[PBEsol on HSE06 geometries] GaN, F dopant on a N site paired with a Fe dopant on a Ga site, charge +1, spin 2, about Cs symmetry, nucleus: Fe with 3 N at 1.94 to 1.95 Å, part of the defect and with the most spin (remark: transition-metal guests' couplings missed their lab check; the orbital term is left out, and may be large): isotropic ⁵⁷Fe hyperfine coupling a = -12.9 MHz, axial ⁵⁷Fe hyperfine coupling b (A∥ = a + 2b) = -3.86 MHz
[PBEsol on HSE06 geometries] beta-Ga2O3 [C2/m, No. 12], Be dopant on a Ga site paired with a Fe dopant on a Ga site, charge -1, spin 5/2, on the Ga site with 4 O at a mean 1.84 Å and the Ga site with 6 O at a mean 2.00 Å, about C1 symmetry, nucleus: Fe with 6 O at 1.91 to 2.26 Å, part of the defect and with the most spin (remark: transition-metal guests' couplings missed their lab check; the orbital term is left out, and may be large): isotropic ⁵⁷Fe hyperfine coupling a = -16.0 MHz, axial ⁵⁷Fe hyperfine coupling b (A∥ = a + 2b) = 0.19 MHz
[PBEsol on HSE06 geometries] HfSiO4 [I41/amd, No. 141], Fe dopant on a Hf site, charge -2, spin 2, about D2d symmetry, nucleus: Fe with 8 O at 2.16 to 2.39 Å, part of the defect and with the most spin (remark: transition-metal guests' couplings missed their lab check; the orbital term is left out, and may be large): isotropic ⁵⁷Fe hyperfine coupling a = -19.2 MHz, axial ⁵⁷Fe hyperfine coupling b (A∥ = a + 2b) = 5.49 MHz
[DD-PBE0 on HSE06 geometries] Ge, interstitial Fe atom, at the measured lattice, charge +1, spin 3/2, about C3v symmetry, nucleus: Fe with 10 Ge at 2.52 to 2.92 Å, part of the defect and with the most spin (remark: transition-metal guests' couplings missed their lab check; the orbital term is left out, and may be large): isotropic ⁵⁷Fe hyperfine coupling a = -11.9 MHz, axial ⁵⁷Fe hyperfine coupling b (A∥ = a + 2b) = 1.92 MHz